First-principles data

Compound & Space group & Case & Theory & Remark & Result \\
\hline
alpha-quartz silicon dioxide & - & Oᵢ-Ge(Si) associate, charge 0, C1 symmetry, local vibrational mode: the only one, an asymmetric O-O-Si stretch, in a phonon gap & RPBE at r²SCAN's lattice & its lab check passed, but had no case like this & ω_harm 927 cm-1 \\
monoclinic hafnium dioxide & - & Hᵢ-Sr(Hf) associate, charge -1, C1 symmetry, local vibrational mode: the 2nd highest of 2, a bend or wag of H across its bond to O & PBEsol at r²SCAN's lattice & - & ω_harm 854 cm-1 \\
β-Si₃N₄(0001) covered with NH₂ (6.0 nm⁻²) and NH (6.0 nm⁻²) & - & band of the scissor of NH2 bonded to Si (mixed with the antisymmetric deformation of CH3 bonded to N; one mode per cell) at the reacting site after the step N-H* + SiMe2(NMe2)2 → N-SiMe2(NMe2)* + HNMe2, 1.5 nm² cell & r²SCAN+rVV10 & such values missed their lab check in r2SCAN+rVV10; the product may have lower forms & harmonic vibrational wavenumber ν̃ 1534 cm-1; harmonic frequency ω of the deuterated analog (D for H) 1151 cm-1 \\
Si(100)-(2×1)-H phase with all dimers doubly occupied as H–Si–Si–H & - & band of the bend of SiH bonded to three Si (6 modes per cell) at the reacting site before the step Si-H* + Si(nPr)Cl3 → Si-Si(nPr)Cl2* + HCl, 1.2 nm² cell & r²SCAN+rVV10 & - & mean harmonic wavenumber weighted by IR intensity 616 cm-1; harmonic frequency ω of the deuterated analog (D for H) 455 cm-1 \\
gaseous InCl3⁻ & - & doublet, anion of: indium trichloride & ωB97X-D3(BJ) & - & mode 1 harmonic frequency (6 modes sorted low to high) 82 cm-1; mode 2 harmonic frequency (6 modes sorted low to high) 84 cm-1; mode 3 harmonic frequency (6 modes sorted low to high) 106 cm-1; mode 4 harmonic frequency (6 modes sorted low to high) 292 cm-1; mode 5 harmonic frequency (6 modes sorted low to high) 296 cm-1; mode 6 harmonic frequency (6 modes sorted low to high) 296 cm-1 \\
GaN(0001), with NH2 on three in four of the top Ga atoms and NH3 on the rest & - & band of the rock of NH3 bonded to Ga (mixed with the wag of NH2 bonded to Ga; the higher in wavenumber of 2 such; 3 modes per cell), 1.0 nm² cell & PBEsol & the slab has an unscreened polarization field & mean harmonic wavenumber weighted by IR intensity 953 cm-1 \\
zircon-type hafnium orthosilicate & - & Hᵢ-N(O) associate, charge 0, C1 symmetry, local vibrational mode: the 2nd highest of 3, a bend or wag of H across its bond to N & HSE06 at r²SCAN's lattice & may lie within the host's longitudinal optical band & ω_harm 1164 cm-1 \\
a-Al₂O₃ (7.2 OH/nm²) & - & band of the bend of OH bonded to two Al (the 5th highest in wavenumber of 6 such; one mode per cell), 1.1 nm² cell & rev-vdW-DF2 & such values missed their lab check in r2SCAN+rVV10; one small patch, and a learned potential made the glass & harmonic vibrational wavenumber ν̃ 858 cm-1 \\
hafnium zirconate (HfZrO₄) & Pc & Hᵢ-Y(Hf) associate, polar orthorhombic phase, Hf and Zr in alternate (001) planes, charge 0, C1 symmetry, local vibrational mode: the 2nd highest of 2, a bend or wag of H across its bond to O & HSE06 at r²SCAN's lattice & - & ω_harm 974 cm-1 \\
gaseous [(CuH)2]⁺ & - & doublet, rearranged, cation of: copper monohydride dimer & ωB97X-D3(BJ) & - & mode 1 harmonic frequency (6 modes sorted low to high) 253 cm-1; mode 2 harmonic frequency (6 modes sorted low to high) 433 cm-1; mode 3 harmonic frequency (6 modes sorted low to high) 922 cm-1; mode 4 harmonic frequency (6 modes sorted low to high) 953 cm-1; mode 5 harmonic frequency (6 modes sorted low to high) 1212 cm-1; mode 6 harmonic frequency (6 modes sorted low to high) 1462 cm-1 \\
cubic Sc2O3 & Ia-3 & interstitial H, charge +1, C1 symmetry, local vibrational mode: the 2nd highest of 3, a bend or wag of H across its bond to O & HSE06 at r²SCAN's lattice & - & ω_harm 1127 cm-1 \\